DFT results

## ZrSi [Cmcm], exactly stoichiometric
PBEsol + transition-state theory with r2SCAN vibrations results
remark: the same calculation in r2SCAN missed its lab check on diffusion in compounds; a lower path may exist
E_a(Zr, ∥ c, 300 °C) for net transport, non-tracer: 5.81 eV
log10 of the mass-transport (non-tracer) diffusion coefficient of Zr along the c axis in cm²/s at 100 °C: -78.7
log10 of the mass-transport (non-tracer) diffusion coefficient of Zr along the c axis in cm²/s at 300 °C: -51.3
log10 of the mass-transport (non-tracer) diffusion coefficient of Zr along the c axis in cm²/s at 400 °C: -43.7

## Zr2Si [I4/mcm], Si-rich by 0.2 at.%
r2SCAN + transition-state theory with r2SCAN vibrations results
remark: this method missed its lab check on diffusion in compounds; a lower path may exist
activation energy for net-transport (non-tracer) diffusion of Zr in the basal plane at 300 °C: 4.67 eV
lg(D_⊥c/(cm²/s)) of Zr, net-transport non-tracer diffusivity, T = 100 °C: -64.3
lg(D_⊥c/(cm²/s)) of Zr, net-transport non-tracer diffusivity, T = 300 °C: -42.7
lg(D_⊥c/(cm²/s)) of Zr, net-transport non-tracer diffusivity, T = 400 °C: -36.6
frequency factor D_0 for net zirconium transport perpendicular to the c axis (not tracer diffusion): 0.02 cm²/s
ΔV* for Zr diffusion ⊥ c (net transport, not tracer): 1.09 atomic volumes

## ZrAl [Cmcm], Zr-rich by 0.2 at.%
PBEsol + transition-state theory with r2SCAN vibrations results
remark: the same calculation in r2SCAN missed its lab check on diffusion in compounds; a lower path may exist
activation energy for net-transport (not tracer) diffusion of Zr along the a axis at 300 °C: 2.87 eV
lg D of Zr parallel to a at 100 °C, mass-transport diffusivity rather than tracer diffusivity, D in cm² s⁻¹: -42.9
lg D of Zr parallel to a at 300 °C, mass-transport diffusivity rather than tracer diffusivity, D in cm² s⁻¹: -29.4
lg D of Zr parallel to a at 400 °C, mass-transport diffusivity rather than tracer diffusivity, D in cm² s⁻¹: -25.6